Computed values

P substituting for the Si atom at a dangling-bond site (three C back bonds) near the interface between SiO<sub>2</sub> and the polar faces of 4H-SiC, d = 0.8 Å into 4H-SiC, interface 1: SiO<sub>2</sub>/Si-face 4H-SiC(0001) by HSE06 (remark: one site in one model; shallow levels aren't counted) => stable charge state at the VBM of 4H-SiC 1 e, stable charge q for a Fermi energy at the 4H-SiC conduction-band edge 0.00 e